First-principles data

HTT CuLa2O4, kelvin: 600 by PBEsol+DMFT at 600 K, paramagnetic → lasting local moment by DMFT 0.8 μB, largest instantaneous local moment along one axis by DMFT 0.92 μB